MgAgScTe3 (space group Cm) by PBEsol → modulus of rigidity (Hill average) 7.16 GPa, Young's modulus E in the Hill approximation 20.31 GPa, Voigt-Reuss-Hill Poisson ratio ν_VRH 0.418, polycrystalline P-wave velocity 3.285 km/s, polycrystalline transverse sound velocity 1.235 km/s
SnS2 (space group P42/nmc) by r2SCAN-L → computed min. direct gap 1.303 eV [measured: SnS2 (CdI2 type, P-3m1): smallest direct gap 2.88 eV (single crystal, forbidden direct transitions, optical absorption)]
triclinic Cs1 S2 Sn1 Te1 (space group P1) by PET-OMat-S+D3(BJ) (machine-learned potential) → cell volume per atom 35 Å3/atom
rhombohedral Co1 H6 Lu1 (space group R3̄m), biaxial ε∥ = +0.75%, (0001) plane by r2SCAN → E(ε) − E(0) 0.548 meV atom⁻¹, direction-averaged in-plane stress σip (positive for tension) 1.647 GPa
monoclinic Bi1 Ca1 S3 (space group C2/m) by r2SCAN (remark: without LO-TO splitting) → ω_max(Γ) 422 1/cm
rhombohedral H3 Li1 Mg1 (space group R3c) by RPA@r2SCAN → formation energy -0.4 eV per atom
SiBr2Cl (space group C2/m), at 1.5 GPa by r2SCAN+D3(BJ) → cell volume per atom 29 Å3/atom
HfSi (space group Cmcm) by r2SCAN (remark: doubtful) → mean Fermi velocity ⟨vF⟩ 5.421 10⁵ m/s